gaseous ZrF(NMe2), name: (dimethylamido)fluorozirconium
functional: G0W0@ωB97X-D3(BJ)//ωB97X-D3(BJ)
remark: not checked against measurements; a ground state's spin is unsure
binding energy of occupied level 13 (counted from the highest, with levels of like energy grouped): 23.3 eV
binding energy of occupied level 14 (counted from the highest, with levels of like energy grouped): 27.4 eV
binding energy of occupied level 15 (counted from the highest, with levels of like energy grouped): 33.5 eV
binding energy of occupied level 16 (counted from the highest, with levels of like energy grouped): 35.8 eV
binding energy of occupied level 17 (counted from the highest, with levels of like energy grouped): 36.8 eV
binding energy of occupied level 18 (counted from the highest, with levels of like energy grouped): 37.1 eV

gaseous Hf(OMe)4(PMe3), name: tetramethoxo(trimethylphosphine)hafnium
functional: G0W0@ωB97X-D3(BJ)//ωB97X-D3(BJ)
remark: not checked against measurements
binding energy of occupied level 13 (counted from the highest, with levels of like energy grouped): 15.1 eV
binding energy of occupied level 14 (counted from the highest, with levels of like energy grouped): 15.1 eV
binding energy of occupied level 15 (counted from the highest, with levels of like energy grouped): 15.2 eV
binding energy of occupied level 16 (counted from the highest, with levels of like energy grouped): 15.5 eV
binding energy of occupied level 17 (counted from the highest, with levels of like energy grouped): 17.9 eV
binding energy of occupied level 18 (counted from the highest, with levels of like energy grouped): 21.3 eV

gaseous CoF2Cl, name: chlorodifluorocobalt
functional: G0W0@ωB97X-D3(BJ)//ωB97X-D3(BJ)
remark: not checked against measurements
binding energy of occupied level 13 (counted from the highest, with levels of like energy grouped): 15.7 eV
binding energy of occupied level 14 (counted from the highest, with levels of like energy grouped): 16.1 eV
binding energy of occupied level 15 (counted from the highest, with levels of like energy grouped): 16.6 eV
binding energy of occupied level 16 (counted from the highest, with levels of like energy grouped): 17.6 eV
binding energy of occupied level 17 (counted from the highest, with levels of like energy grouped): 17.8 eV
binding energy of occupied level 18 (counted from the highest, with levels of like energy grouped): 18.3 eV

gaseous Nb(NMe2)5, name: pentakis(dimethylamido)niobium
functional: G0W0@ωB97X-D3(BJ)//ωB97X-D3(BJ)
remark: not checked against measurements
binding energy of occupied level 13 (counted from the highest, with levels of like energy grouped): 14.3 eV
binding energy of occupied level 14 (counted from the highest, with levels of like energy grouped): 14.6 eV
binding energy of occupied level 15 (counted from the highest, with levels of like energy grouped): 15.0 eV
binding energy of occupied level 16 (counted from the highest, with levels of like energy grouped): 15.3 eV
binding energy of occupied level 17 (counted from the highest, with levels of like energy grouped): 15.5 eV
binding energy of occupied level 18 (counted from the highest, with levels of like energy grouped): 15.8 eV

gaseous MoMeF5, name: pentafluoro(methyl)molybdenum
functional: G0W0@ωB97X-D3(BJ)//ωB97X-D3(BJ)
remark: not checked against measurements
binding energy of occupied level 13 (counted from the highest, with levels of like energy grouped): 23.6 eV
binding energy of occupied level 14 (counted from the highest, with levels of like energy grouped): 36.4 eV
binding energy of occupied level 15 (counted from the highest, with levels of like energy grouped): 37.2 eV

gaseous Ru(cod)(CO), name: carbonyl(1,5-cyclooctadiene)ruthenium
functional: G0W0@ωB97X-D3(BJ)//ωB97X-D3(BJ)
remark: not checked against measurements
binding energy of occupied level 13 (counted from the highest, with levels of like energy grouped): 14.6 eV
binding energy of occupied level 14 (counted from the highest, with levels of like energy grouped): 14.6 eV
binding energy of occupied level 15 (counted from the highest, with levels of like energy grouped): 14.8 eV
binding energy of occupied level 16 (counted from the highest, with levels of like energy grouped): 15.4 eV
binding energy of occupied level 17 (counted from the highest, with levels of like energy grouped): 16.4 eV
binding energy of occupied level 18 (counted from the highest, with levels of like energy grouped): 17.1 eV

gaseous Ir(hfac)(CO), name: carbonyl(hexafluoroacetylacetonato)iridium
functional: G0W0@ωB97X-D3(BJ)//ωB97X-D3(BJ)
remark: not checked against measurements
binding energy of occupied level 13 (counted from the highest, with levels of like energy grouped): 16.0 eV
binding energy of occupied level 14 (counted from the highest, with levels of like energy grouped): 16.1 eV
binding energy of occupied level 15 (counted from the highest, with levels of like energy grouped): 16.2 eV
binding energy of occupied level 16 (counted from the highest, with levels of like energy grouped): 16.4 eV
binding energy of occupied level 17 (counted from the highest, with levels of like energy grouped): 17.1 eV
binding energy of occupied level 18 (counted from the highest, with levels of like energy grouped): 17.1 eV

gaseous SiF2I, name: difluoroiodosilyl radical
functional: G0W0@ωB97X-D3(BJ)//ωB97X-D3(BJ)
remark: not checked against measurements
binding energy of occupied level 13 (counted from the highest, with levels of like energy grouped): 37.9 eV

gaseous GaMe2(OH2), name: aquadimethylgallium
functional: G0W0@ωB97X-D3(BJ)//ωB97X-D3(BJ)
remark: not checked against measurements
binding energy of occupied level 13 (counted from the highest, with levels of like energy grouped): 24.9 eV
binding energy of occupied level 14 (counted from the highest, with levels of like energy grouped): 33.4 eV

gaseous Ni(CO)2(NMe3), name: dicarbonyl(trimethylamine)nickel
functional: G0W0@ωB97X-D3(BJ)//ωB97X-D3(BJ)
remark: not checked against measurements
binding energy of occupied level 13 (counted from the highest, with levels of like energy grouped): 16.7 eV
binding energy of occupied level 14 (counted from the highest, with levels of like energy grouped): 17.1 eV
binding energy of occupied level 15 (counted from the highest, with levels of like energy grouped): 18.0 eV
binding energy of occupied level 16 (counted from the highest, with levels of like energy grouped): 18.2 eV
binding energy of occupied level 17 (counted from the highest, with levels of like energy grouped): 20.6 eV
binding energy of occupied level 18 (counted from the highest, with levels of like energy grouped): 23.7 eV

gaseous IMe, name: 1,3-dimethylimidazol-2-ylidene
functional: G0W0@ωB97X-D3(BJ)//ωB97X-D3(BJ)
binding energy of occupied level 13 (counted from the highest, with levels of like energy grouped): 18.7 eV
binding energy of occupied level 14 (counted from the highest, with levels of like energy grouped): 19.5 eV

gaseous Mo(CO)2(NO), name: dicarbonyl(nitrosyl)molybdenum
functional: G0W0@ωB97X-D3(BJ)//ωB97X-D3(BJ)
remark: not checked against measurements
binding energy of occupied level 13 (counted from the highest, with levels of like energy grouped): 20.8 eV
binding energy of occupied level 14 (counted from the highest, with levels of like energy grouped): 21.4 eV
binding energy of occupied level 15 (counted from the highest, with levels of like energy grouped): 33.9 eV
binding energy of occupied level 16 (counted from the highest, with levels of like energy grouped): 34.8 eV

gaseous AlMe(OSiMe3), name: methyl(trimethylsiloxo)aluminium
functional: G0W0@ωB97X-D3(BJ)//ωB97X-D3(BJ)
remark: not checked against measurements
binding energy of occupied level 13 (counted from the highest, with levels of like energy grouped): 22.8 eV
binding energy of occupied level 14 (counted from the highest, with levels of like energy grouped): 29.3 eV

gaseous HfF(NMe2)3, name: tris(dimethylamido)fluorohafnium
functional: G0W0@ωB97X-D3(BJ)//ωB97X-D3(BJ)
remark: not checked against measurements
binding energy of occupied level 13 (counted from the highest, with levels of like energy grouped): 22.9 eV
binding energy of occupied level 14 (counted from the highest, with levels of like energy grouped): 27.1 eV
binding energy of occupied level 15 (counted from the highest, with levels of like energy grouped): 34.1 eV

gaseous Ni(CO)3(NMe3), name: tricarbonyl(trimethylamine)nickel
functional: G0W0@ωB97X-D3(BJ)//ωB97X-D3(BJ)
remark: not checked against measurements
binding energy of occupied level 13 (counted from the highest, with levels of like energy grouped): 18.7 eV
binding energy of occupied level 14 (counted from the highest, with levels of like energy grouped): 20.5 eV
binding energy of occupied level 15 (counted from the highest, with levels of like energy grouped): 23.6 eV
binding energy of occupied level 16 (counted from the highest, with levels of like energy grouped): 29.4 eV
binding energy of occupied level 17 (counted from the highest, with levels of like energy grouped): 34.3 eV

gaseous Co(OMe)2, name: dimethoxocobalt
functional: G0W0@ωB97X-D3(BJ)//ωB97X-D3(BJ)
remark: not checked against measurements
binding energy of occupied level 13 (counted from the highest, with levels of like energy grouped): 14.9 eV
binding energy of occupied level 14 (counted from the highest, with levels of like energy grouped): 15.3 eV
binding energy of occupied level 15 (counted from the highest, with levels of like energy grouped): 15.3 eV
binding energy of occupied level 16 (counted from the highest, with levels of like energy grouped): 15.4 eV
binding energy of occupied level 17 (counted from the highest, with levels of like energy grouped): 16.2 eV
binding energy of occupied level 18 (counted from the highest, with levels of like energy grouped): 16.5 eV